* Cu<sub>4</sub>Ba<sub>2</sub>SrCaBi<sub>4</sub> [C2/m]: AM05 electronic DOS in a window of about ±0.4 eV centered on the Fermi energy 0.190 states/eV per atom